Simulation summary

With DFT-PBEsol, we obtain for intermetallic ZrRh₂Au (P4/mmm, #123) a ΔEf of -0.7 eV atom⁻¹.

Calculations on ScMoB2 (Amm2) with optB88-vdW (remark: doubtful: it includes the strain energy of another functional's geometry) yield a ΔEf of -0.6 eV atom⁻¹.

With r²SCAN+rVV10, we obtain for La₃Fe₆Si₂Ge (C2/m, #12) a ΔEf of -0.2 eV atom⁻¹.

Calculations on SbGaPAs (R3m, #160) with PBEsol+D3(BJ) (remark: doubtful: it includes the strain energy of another functional's geometry) yield a ΔEf of 0.2 eV atom⁻¹.

Calculations on intermetallic CaScTaPt₂ (I-4m2, #119) with DFT-HSE06 yield a ΔEf of -0.8 eV atom⁻¹.

Calculations on the cadmium lead antimonide CdPbSb₂ (I-42d, #122) with TM (remark: doubtful: it includes the strain energy of another functional's geometry) yield a ΔEf of 0.2 eV atom⁻¹.

With r²SCAN+D3(BJ), we obtain for YSO (Cmce, #64) a ΔEf of -3.0 eV atom⁻¹.

With TM, we obtain for As₂SnSe₅ (P1, #1) (remark: doubtful: it includes the strain energy of another functional's geometry) a ΔEf of -0.1 eV atom⁻¹.